{"formula": "Co2Sc4Sn5", "sg": "C2/m, No. 12", "case": "same cell size and shape as Y4Co2Sn5", "xc": "PBEsol+DMFT", "largest lasting magnetic moment of any d shell in the paramagnetic regime [Bohr magnetons]": 0.311, "largest instantaneous d-shell magnetic moment [Bohr magnetons]": 1.423, "quasiparticle mass enhancement": 1.268}
{"formula": "FePdS2", "sg": "P-6m2, No. 187", "case": "-1% [0001] uniaxial strain", "xc": "PBEsol+DMFT", "largest lasting magnetic moment of any d shell in the paramagnetic regime [Bohr magnetons]": 0.590, "largest instantaneous d-shell magnetic moment [Bohr magnetons]": 1.773, "quasiparticle mass enhancement": 1.558}
{"formula": "CrNaSe2", "sg": "P-3m1, No. 164", "case": "at 1.5 GPa", "xc": "PBEsol+DMFT", "largest lasting magnetic moment of any d shell in the paramagnetic regime [Bohr magnetons]": 3.179, "largest instantaneous d-shell magnetic moment [Bohr magnetons]": 3.380}
{"formula": "Fe3Al (triiron aluminide)", "sg": "I4/mmm, No. 139", "case": "-1% biaxial strain parallel to (001)", "xc": "PBEsol+DMFT", "largest lasting magnetic moment of any d shell in the paramagnetic regime [Bohr magnetons]": 2.192, "largest instantaneous d-shell magnetic moment [Bohr magnetons]": 2.525}
{"formula": "Co6NiRu", "sg": "P4/mmm, No. 123", "xc": "PBEsol+DMFT", "largest lasting magnetic moment of any d shell in the paramagnetic regime [Bohr magnetons]": 0.913, "largest instantaneous d-shell magnetic moment [Bohr magnetons]": 1.656, "quasiparticle mass enhancement": 2.237}
{"formula": "TlAgMnSnI6", "sg": "R3", "xc": "PBEsol+DMFT", "largest lasting magnetic moment of any d shell in the paramagnetic regime [Bohr magnetons]": 4.865, "largest instantaneous d-shell magnetic moment [Bohr magnetons]": 4.879}
{"formula": "NiRh5", "sg": "Cmmm, No. 65", "xc": "PBEsol+DMFT", "largest lasting magnetic moment of any d shell in the paramagnetic regime [Bohr magnetons]": 0.248, "largest instantaneous d-shell magnetic moment [Bohr magnetons]": 1.320, "quasiparticle mass enhancement": 1.375}
{"formula": "CuInMn2S4", "sg": "I-42m, No. 121", "xc": "PBEsol+DMFT", "largest lasting magnetic moment of any d shell in the paramagnetic regime [Bohr magnetons]": 4.778, "largest instantaneous d-shell magnetic moment [Bohr magnetons]": 4.801}
{"formula": "MnIr3Al2", "sg": "P-3m1", "xc": "PBEsol+DMFT", "largest lasting magnetic moment of any d shell in the paramagnetic regime [Bohr magnetons]": 3.675, "largest instantaneous d-shell magnetic moment [Bohr magnetons]": 3.820}
{"formula": "Co2Ga2IrMn2Pd", "sg": "P-4m2, No. 115", "case": "at 4 GPa", "xc": "PBEsol+DMFT", "largest lasting magnetic moment of any d shell in the paramagnetic regime [Bohr magnetons]": 3.632, "largest instantaneous d-shell magnetic moment [Bohr magnetons]": 3.780}
{"formula": "TiNi (nitinol)", "sg": "P4/nmm, No. 129", "xc": "PBEsol+DMFT", "largest lasting magnetic moment of any d shell in the paramagnetic regime [Bohr magnetons]": 0.187, "largest instantaneous d-shell magnetic moment [Bohr magnetons]": 1.652, "quasiparticle mass enhancement": 1.268}
{"formula": "HfMnNiRh", "sg": "F-43m, No. 216", "xc": "PBEsol+DMFT", "largest lasting magnetic moment of any d shell in the paramagnetic regime [Bohr magnetons]": 3.765, "largest instantaneous d-shell magnetic moment [Bohr magnetons]": 3.882}
{"formula": "face-centered cubic palladium", "xc": "PBEsol+DMFT", "largest lasting magnetic moment of any d shell in the paramagnetic regime [Bohr magnetons]": 0.133, "largest instantaneous d-shell magnetic moment [Bohr magnetons]": 0.735, "quasiparticle mass enhancement": 1.288}
{"formula": "Co5W", "sg": "Cmmm, No. 65", "xc": "PBEsol+DMFT", "largest lasting magnetic moment of any d shell in the paramagnetic regime [Bohr magnetons]": 0.387, "largest instantaneous d-shell magnetic moment [Bohr magnetons]": 1.501, "quasiparticle mass enhancement": 1.642}
{"formula": "AgHf3Mn2", "sg": "P4/mmm, No. 123", "case": "at 15 GPa", "xc": "PBEsol+DMFT", "largest lasting magnetic moment of any d shell in the paramagnetic regime [Bohr magnetons]": 0.246, "largest instantaneous d-shell magnetic moment [Bohr magnetons]": 1.762, "quasiparticle mass enhancement": 1.211}
{"formula": "As3Ti2Y", "sg": "I4/mmm, No. 139", "case": "same cell size and shape as YSc2As3", "xc": "PBEsol+DMFT", "largest lasting magnetic moment of any d shell in the paramagnetic regime [Bohr magnetons]": 0.389, "largest instantaneous d-shell magnetic moment [Bohr magnetons]": 1.635, "quasiparticle mass enhancement": 1.374}
{"formula": "MnAu8Cu2", "sg": "C2/m", "case": "+1.5% biaxial strain in the (100) plane", "xc": "PBEsol+DMFT", "largest lasting magnetic moment of any d shell in the paramagnetic regime [Bohr magnetons]": 3.860, "largest instantaneous d-shell magnetic moment [Bohr magnetons]": 3.945}
{"formula": "GaNiO6Pb2", "sg": "R3, No. 146", "xc": "PBEsol+DMFT", "largest lasting magnetic moment of any d shell in the paramagnetic regime [Bohr magnetons]": 1.855, "largest instantaneous d-shell magnetic moment [Bohr magnetons]": 1.900}
{"formula": "Co2Lu3Zn", "sg": "P4/mmm, No. 123", "xc": "PBEsol+DMFT", "largest lasting magnetic moment of any d shell in the paramagnetic regime [Bohr magnetons]": 0.304, "largest instantaneous d-shell magnetic moment [Bohr magnetons]": 1.457, "quasiparticle mass enhancement": 1.556}
{"formula": "CuV2O6 (copper metavanadate)", "sg": "P-1, No. 2", "case": "-0.8% biaxial strain parallel to (001)", "xc": "PBEsol+DMFT", "largest lasting magnetic moment of any d shell in the paramagnetic regime [Bohr magnetons]": 0.805, "largest instantaneous d-shell magnetic moment [Bohr magnetons]": 0.934}
{"formula": "SrNbPO2", "sg": "P4/mmm", "xc": "PBEsol+DMFT", "largest lasting magnetic moment of any d shell in the paramagnetic regime [Bohr magnetons]": 0.000, "largest instantaneous d-shell magnetic moment [Bohr magnetons]": 1.490}
{"formula": "Nb2Co8NiTa", "sg": "P3m1", "xc": "PBEsol+DMFT", "largest lasting magnetic moment of any d shell in the paramagnetic regime [Bohr magnetons]": 0.315, "largest instantaneous d-shell magnetic moment [Bohr magnetons]": 1.746, "quasiparticle mass enhancement": 1.478}
{"formula": "FeGeHf2", "sg": "Cmcm, No. 63", "xc": "PBEsol+DMFT", "largest lasting magnetic moment of any d shell in the paramagnetic regime [Bohr magnetons]": 0.390, "largest instantaneous d-shell magnetic moment [Bohr magnetons]": 1.751, "quasiparticle mass enhancement": 1.389}
{"formula": "LaCoZn3", "sg": "Pm-3m", "case": "at 15 GPa", "xc": "PBEsol+DMFT", "largest lasting magnetic moment of any d shell in the paramagnetic regime [Bohr magnetons]": 0.219, "largest instantaneous d-shell magnetic moment [Bohr magnetons]": 1.279, "quasiparticle mass enhancement": 1.227}
{"formula": "AlNi4", "sg": "I4/m, No. 87", "xc": "PBEsol+DMFT", "largest lasting magnetic moment of any d shell in the paramagnetic regime [Bohr magnetons]": 0.153, "largest instantaneous d-shell magnetic moment [Bohr magnetons]": 1.002, "quasiparticle mass enhancement": 1.696}
{"formula": "GaO2V", "sg": "R-3m, No. 166", "xc": "PBEsol+DMFT", "largest lasting magnetic moment of any d shell in the paramagnetic regime [Bohr magnetons]": 1.008, "largest instantaneous d-shell magnetic moment [Bohr magnetons]": 1.885, "quasiparticle mass enhancement": 2.473}
{"formula": "AlC3Cr2Ta2", "sg": "P6_3/mmc, No. 194", "case": "-0.5% biaxial strain parallel to (0001)", "xc": "PBEsol+DMFT", "largest lasting magnetic moment of any d shell in the paramagnetic regime [Bohr magnetons]": 0.585, "largest instantaneous d-shell magnetic moment [Bohr magnetons]": 2.009, "quasiparticle mass enhancement": 1.556}
{"formula": "InMoO2", "sg": "R-3m, No. 166", "xc": "PBEsol+DMFT", "largest lasting magnetic moment of any d shell in the paramagnetic regime [Bohr magnetons]": 0.179, "largest instantaneous d-shell magnetic moment [Bohr magnetons]": 1.668, "quasiparticle mass enhancement": 1.174}
{"formula": "CoNiCu", "sg": "I4mm", "xc": "PBEsol+DMFT", "largest lasting magnetic moment of any d shell in the paramagnetic regime [Bohr magnetons]": 1.172, "largest instantaneous d-shell magnetic moment [Bohr magnetons]": 1.701, "quasiparticle mass enhancement": 2.838}
{"formula": "PtVMoS6", "sg": "Cm", "xc": "PBEsol+DMFT", "largest lasting magnetic moment of any d shell in the paramagnetic regime [Bohr magnetons]": 0.216, "largest instantaneous d-shell magnetic moment [Bohr magnetons]": 1.781, "quasiparticle mass enhancement": 1.137}
{"formula": "BaPbHfNbO6", "sg": "P42/mmc", "xc": "PBEsol+DMFT", "largest lasting magnetic moment of any d shell in the paramagnetic regime [Bohr magnetons]": 0.414, "largest instantaneous d-shell magnetic moment [Bohr magnetons]": 1.481, "quasiparticle mass enhancement": 1.432}
{"formula": "AgNi3SbSn2", "sg": "Cm, No. 8", "xc": "PBEsol+DMFT", "largest lasting magnetic moment of any d shell in the paramagnetic regime [Bohr magnetons]": 0.057, "largest instantaneous d-shell magnetic moment [Bohr magnetons]": 0.955, "quasiparticle mass enhancement": 1.212}